Calculated properties

Task: estimate the DFT-r2SCAN result for a neutral La vacancy in CsCl-type LaIn (space group Pm-3m) (32-atom cell).
Answer: average outward movement of the atoms coordinating the defect site -0.068 angstrom and largest displacement magnitude among host-lattice atoms 0.121 angstrom

Task: estimate the DFT-r2SCAN result for a neutral Au vacancy in LaIrAuAl5 (space group Imm2) (32-atom cell).
Answer: average outward movement of the atoms coordinating the defect site -0.082 angstrom and largest displacement magnitude among host-lattice atoms 0.250 angstrom

Q: What does DFT-r2SCAN give for a neutral P monovacancy (V(P)) (site 3 of 5) in ordered In₀.₂Ga₀.₂Al₀.₆P (space group Cm) (30-atom supercell)?
A: The average outward movement of the atoms coordinating the defect site is -0.159 angstrom and the largest displacement magnitude among host-lattice atoms is 0.338 angstrom.

Q: What does DFT-r2SCAN give for a neutral Si monovacancy (V(Si)) (site 7 of 7) in C₅Si₇ (space group Pm) (24-atom supercell)?
A: The average outward movement of the atoms coordinating the defect site is -0.159 angstrom and the largest displacement magnitude among host-lattice atoms is 0.629 angstrom.

Q: What does r²SCAN+D3(BJ) give for neutral antisite Zr on the Pt sublattice (Zr(Pt)) in PtS₆Zr₂ (space group P3̄m1) (36-atom supercell)?
A: The average outward movement of the atoms coordinating the defect site is 0.177 angstrom and the largest displacement magnitude among host-lattice atoms is 0.285 angstrom.

Q: What does DFT-PBEsol give for a neutral Te monovacancy (V(Te)) (5-fold site) in Pd₂Se₃SnTe₃ (space group Cm) (27-atom supercell)?
A: The average outward movement of the atoms coordinating the defect site is 0.044 angstrom and the largest displacement magnitude among host-lattice atoms is 0.223 angstrom.

Task: estimate the DFT-r2SCAN result for neutral antisite Mg on the Ti sublattice (Mg(Ti)) in AlMg₂S₈Ti₃ (space group R3̄m) (28-atom supercell).
Answer: average outward movement of the atoms coordinating the defect site 0.054 angstrom and largest displacement magnitude among host-lattice atoms 0.070 angstrom

Q: What does DFT-r2SCAN give for neutral antisite Ga on the Hf sublattice (Ga(Hf)) in Co₂Ga₄Hf₃ (space group P3) (27-atom supercell)?
A: The average outward movement of the atoms coordinating the defect site is -0.013 angstrom and the largest displacement magnitude among host-lattice atoms is 0.112 angstrom.

Q: What does DFT-r2SCAN give for neutral antisite Zn on the Ni sublattice (Zn(Ni)) in GaNiZn (space group P4₂/mmc) (24-atom supercell)?
A: The average outward movement of the atoms coordinating the defect site is 0.040 angstrom and the largest displacement magnitude among host-lattice atoms is 0.085 angstrom.

Q: What does DFT-r2SCAN give for a neutral Si monovacancy (V(Si)) in CaNi₃Si₂ (space group P6/mmm) (36-atom supercell)?
A: The average outward movement of the atoms coordinating the defect site is 0.017 angstrom and the largest displacement magnitude among host-lattice atoms is 0.172 angstrom.

Q: What does DFT-PBEsol give for a neutral Te vacancy (site 2 of 2) in SnGe3Se2Te2 (space group Pm) (32-atom cell)?
A: The average outward movement of the atoms coordinating the defect site is -0.226 angstrom and the largest displacement magnitude among host-lattice atoms is 1.184 angstrom.

Task: estimate the r²SCAN+rVV10 result for a neutral Te monovacancy (V(Te)) in PdTe (space group R3̄m) (28-atom supercell).
Answer: average outward movement of the atoms coordinating the defect site -0.192 angstrom and largest displacement magnitude among host-lattice atoms 0.760 angstrom

Task: estimate the DFT-r2SCAN result for a neutral Fe monovacancy (V(Fe)) in Ba₃Fe₂HfO₉ (space group P3̄m1) (30-atom supercell).
Answer: average outward movement of the atoms coordinating the defect site 0.231 angstrom and largest displacement magnitude among host-lattice atoms 0.297 angstrom

Task: estimate the DFT-r2SCAN result for neutral antisite Si on the Ti sublattice (Si(Ti)) in PdSi₂Ti₂ (space group P4/mbm) (30-atom supercell).
Answer: average outward movement of the atoms coordinating the defect site 0.003 angstrom and largest displacement magnitude among host-lattice atoms 0.147 angstrom

Q: What does DFT-r2SCAN give for a neutral W monovacancy (V(W)) in FrLiO₄W (space group I4̄) (28-atom supercell) (remark: doubtful: the cell's symmetry or starting geometry may have kept it from a lower structure)?
A: The average outward movement of the atoms coordinating the defect site is -0.523 angstrom and the largest displacement magnitude among host-lattice atoms is 0.567 angstrom.

Task: estimate the r²SCAN+D3(BJ) result for neutral antisite Se on the Ga sublattice (Se(Ga)) (next to 1 Ga and 3 Se) in ordered GaSe₀.₅S₀.₅ (space group R3m) (28-atom supercell).
Answer: average outward movement of the atoms coordinating the defect site 0.187 angstrom and largest displacement magnitude among host-lattice atoms 0.466 angstrom